formula & system & theory & QTAIM atomic charge of As in the ground state [e] & Bader charge difference Δq of As (defective minus pristine crystal) [e] \\
\hline
gallium arsenide & point defect Mo$_\text{Ga}$, charge -1, atom: As with 1 Mo at 2.44 Å and 3 Ga at 2.45 Å, 2.4 Å from the defect & DFT (r2SCAN) & -0.67 & 0.00 \\